{"formula": "wurtzite GaN with 16.7% B on the cation sublattice", "case": "(0001) epitaxial film, biaxial strain of -1%, alloy modelled by one Ga40B8N48 SQS, spatially uniform P reversal passing through hexagonal BN-like layers", "xc": "r2SCAN+rVV10", "P_s along c (ΔP/2) [μC/cm²]": 145.7, "mean displacement of the anion sublattice relative to the cation sublattice [angstrom]": 1.258, "Z* of an anion averaged over its travel [e]": -2.93}
{"formula": "wurtzite GaN co-doped with Mg on 2.08% of cation sites and O on 2.08% of anion sites", "case": "stress-free, single Ga47MgN47O special quasirandom structure, collective polarization reversal through the hexagonal-BN-like intermediate", "xc": "r2SCAN+rVV10", "P_s along c (ΔP/2) [μC/cm²]": 132.5, "mean displacement of the anion sublattice relative to the cation sublattice [angstrom]": 1.273, "Z* of an anion averaged over its travel [e]": -2.95}
{"formula": "wurtzite AlN with 50% Sc on the cation sublattice, the Sc atoms filling neighboring basal planes in turn", "case": "Al24Sc24N48 cell at zero stress, uniform ferroelectric switching through the h-BN-like structure", "xc": "r2SCAN+rVV10", "P_s along c (ΔP/2) [μC/cm²]": 112.4, "mean displacement of the anion sublattice relative to the cation sublattice [angstrom]": 1.186, "Z* of an anion averaged over its travel [e]": -2.90}
{"formula": "wurtzite GaN with Y on 16.7% of the cation sites", "case": "(0001) film at -2% biaxial strain, one quasi-random Ga40Y8N48 cell, uniform polarization reversal through the layered hexagonal structure", "xc": "r2SCAN+rVV10", "P_s along c (ΔP/2) [μC/cm²]": 130.3, "mean displacement of the anion sublattice relative to the cation sublattice [angstrom]": 1.334, "Z* of an anion averaged over its travel [e]": -2.91}
{"formula": "wurtzite Al0.75Sc0.25N with oxygen substituted on 6.25% of anion sites and a compensating cation-vacancy concentration of 2.08% of cation sites", "case": "stress-free, single Al35Sc12N45O3 special quasirandom structure, collective polarization reversal through the hexagonal-BN-like intermediate", "xc": "DFT (r2SCAN)", "P_s along c (ΔP/2) [μC/cm²]": 112.9}
{"formula": "wurtzite Al0.67Sc0.33N with 16.7% B on the cation sublattice", "case": "(0001) epitaxial film, biaxial strain of -1%, alloy modelled by one Al24Sc16B8N48 SQS, spatially uniform P reversal passing through hexagonal BN-like layers", "xc": "r2SCAN+rVV10", "P_s along c (ΔP/2) [μC/cm²]": 108.2, "mean displacement of the anion sublattice relative to the cation sublattice [angstrom]": 0.979, "Z* of an anion averaged over its travel [e]": -2.97}
{"formula": "wurtzite GaN with 33.3% Y on the cation sublattice", "case": "(0001) epitaxial film, biaxial strain of -3%, alloy modelled by one Ga32Y16N48 SQS, spatially uniform P reversal passing through hexagonal BN-like layers", "xc": "r2SCAN+rVV10", "P_s along c (ΔP/2) [μC/cm²]": 122.1, "mean displacement of the anion sublattice relative to the cation sublattice [angstrom]": 1.355, "Z* of an anion averaged over its travel [e]": -2.89}
{"formula": "wurtzite AlN with 16.7% B on the cation sublattice, the B atoms filling neighboring basal planes in turn", "case": "Al40B8N48 cell at zero stress, uniform ferroelectric switching through the h-BN-like structure", "xc": "DFT (LDA)", "P_s along c (ΔP/2) [μC/cm²]": 146.5}
{"formula": "wurtzite-type Al0.75Sc0.25N substituted with zinc on 18.8% of the cation sites and compensating nitrogen vacancies on 6.25% of the nitrogen sites", "case": "stress-free, single Al27Sc12Zn9N45 special quasirandom structure, collective polarization reversal through the hexagonal-BN-like intermediate", "xc": "r2SCAN+rVV10", "P_s along c (ΔP/2) [μC/cm²]": 98.9, "mean displacement of the anion sublattice relative to the cation sublattice [angstrom]": 1.033, "Z* of an anion averaged over its travel [e]": -2.98}
{"formula": "wurtzite GaN co-doped with Mg on 4.17% of cation sites and O on 4.17% of anion sites", "case": "stress-free, single Ga46Mg2N46O2 special quasirandom structure, collective polarization reversal through the hexagonal-BN-like intermediate", "xc": "r2SCAN+rVV10", "P_s along c (ΔP/2) [μC/cm²]": 130.9, "mean displacement of the anion sublattice relative to the cation sublattice [angstrom]": 1.269, "Z* of an anion averaged over its travel [e]": -2.92}
{"formula": "wurtzite AlN with 16.7% Sc on the cation sublattice", "case": "(0001) epitaxial film, biaxial strain of 0%, alloy modelled by one Al40Sc8N48 SQS, spatially uniform P reversal passing through hexagonal BN-like layers", "xc": "DFT (LDA)", "P_s along c (ΔP/2) [μC/cm²]": 123.8}
{"formula": "wurtzite AlN with 33.3% Gd on the cation sublattice", "case": "stress-free, single Al32Gd16N48 special quasirandom structure, collective polarization reversal through the hexagonal-BN-like intermediate", "xc": "DFT (PBEsol)", "P_s along c (ΔP/2) [μC/cm²]": 107.0}
{"formula": "wurtzite Al0.83Sc0.17N with Ga on 16.7% of the cation sites", "case": "stress-free, one quasi-random Al32Sc8Ga8N48 cell, uniform polarization reversal through the layered hexagonal structure", "xc": "DFT (LDA)", "P_s along c (ΔP/2) [μC/cm²]": 126.1}
{"formula": "wurtzite Al0.75Sc0.25N with 8.33% Ga on the cation sublattice", "case": "(0001) epitaxial film, biaxial strain of +2%, alloy modelled by one Al32Sc12Ga4N48 SQS, spatially uniform P reversal passing through hexagonal BN-like layers", "xc": "DFT (LDA)", "P_s along c (ΔP/2) [μC/cm²]": 104.3}
{"formula": "wurtzite GaN with 16.7% Sc on the cation sublattice", "case": "(0001) epitaxial film, biaxial strain of 0%, alloy modelled by one Ga40Sc8N48 SQS, spatially uniform P reversal passing through hexagonal BN-like layers", "xc": "DFT (PBEsol)", "P_s along c (ΔP/2) [μC/cm²]": 126.1}
{"formula": "wurtzite GaN with Sc on 25% of the cation sites", "case": "(0001) film at -2% biaxial strain, one quasi-random Ga36Sc12N48 cell, uniform polarization reversal through the layered hexagonal structure", "xc": "r2SCAN+rVV10", "P_s along c (ΔP/2) [μC/cm²]": 130.9, "mean displacement of the anion sublattice relative to the cation sublattice [angstrom]": 1.314, "Z* of an anion averaged over its travel [e]": -2.92}